DFT results

We ran HISS on O vacancy in the vicinity of the a-In3GaZn2O8/a-HfO2 interface (layer: amorphous In3GaZn2O8, distance from interface 2: 2.8 Å, bonded atoms: 3 In + 1 Zn) (remark: one site in one model; a metastable level in HSE06; the glass itself may hold the carrier; a lower structure may be missing; the same calculation in HSE06 missed its lab check) and found that its (+2/+1) charge transition level above the VBM of amorphous In3GaZn2O8 is 2.89 eV.
We ran r2SCAN on complex of one indium vacancy and 3 hydrogen atoms near the a-Al2O3/a-In3GaZn2O8 interface (depth in a-In3GaZn2O8 = 2.3 Å, relative to interface 1) (remark: one site in one model; the glass itself may hold the carrier; the same calculation in HSE06 missed its lab check) and found that its (+3/+2) charge transition level above the VBM of amorphous In3GaZn2O8 is 0.00 eV and its (+2/0) charge transition level above the VBM of amorphous In3GaZn2O8 is 0.22 eV.